Computed values

NbS2Se2W (space group Cm), isolated sheet, 2L / DFT-LDA / density of states within about 0.2 eV of the Fermi energy 0.533 states/eV per atom
Ga8PAs7 (space group Pm), Ge substituting for Ga (site 5 of 8), 6.25% Ge / PBE+D3(BJ) / calculated E_gap (HOMO-LUMO) 0.000 eV
ordered LiCl0.5I0.5 (space group R-3m), neutral point defect I_Cl, pure-element reservoirs, 28-atom supercell / MACE-MPA-0 (machine-learned potential) / defect formation enthalpy ΔH_f 1.16 eV
CaCu3O12Ti4 (space group Im-3), point defect Fe_Ti, doped with 12.5% iron / DFT (PBE) (remark: doubtful) / total spin moment m_s of the cell 5.926 Bohr magnetons / maximum local spin moment 1.387 Bohr magnetons